formula & symmetry & system & functional & remark & γ_surf [J/m²] \\
\hline
Ca2Rh2Sb(100) slab & C2/c & film 9.6 angstroms in thickness & optPBE-vdW & doubtful: it includes the strain energy of another functional's geometry & 1.17 \\
Cs2Cd2SPo2 & C2/m & (010) surface, 4.7 Å film & PBEsol & - & 0.28 \\
Hf3C2N(10-10) slab & P-3m1 & film 8.4 angstroms in thickness & vdW-DF-cx & doubtful: it includes the strain energy of another functional's geometry & 4.40 \\
RhNbO4(010) slab & P2/c & film 11.4 angstroms in thickness & HSE06 & - & 1.48 \\
K2TlBr3(010) slab & Immm & film 6.5 angstroms in thickness & PET-OMat-S (machine-learned potential) & - & 0.08 \\
CoPt8(100) slab & I4/mmm & film 8.2 angstroms in thickness & EAM (force field) & - & 2.53 \\
Zr2Pt2AlBi(110) slab & I-42d & film 6.7 angstroms in thickness & vdW-DF3-opt2 & doubtful: it includes the strain energy of another functional's geometry & 1.78 \\
Pt3CuAl6(11-20) slab & P3m1 & film 6.3 angstroms in thickness & r2SCAN & - & 1.49 \\